DFT results

Co3MnO8 (space group P63mc) by r2SCAN+U (remark: without LO-TO splitting) -> highest zone-center phonon frequency 738 cm⁻¹
ordered Mg0.5Hg0.5S (space group R3m, #160) by HSE06 + spin-orbit coupling -> undoped carriers of each sign (900 K) 1.2e+15 per cm³